Calculated properties

| formula | functional | Se-O distance to the leaving ligand in the reactant [Å] | total Wiberg-Mayer bond order to the leaving ligand | relaxed force constant of the bond that breaks [N/m] | Bader charge on the leaving ligand in the reactant [e] | electronic dissociation energy to unrelaxed fragments [kJ/mol] |
|---|---|---|---|---|---|---|
| the gas-phase reaction Se(OSiMe3)2 → Se(OSiMe3) + OSiMe3 | PBE0-D3(BJ) | 1.777 | 0.88 | 356 | -0.49 | 296 |
| gas-phase reaction Se(OtBu)2 → Se(OtBu) + OtBu | PBE0-D3(BJ) | 1.778 | 0.88 | 344 | -0.48 | 251 |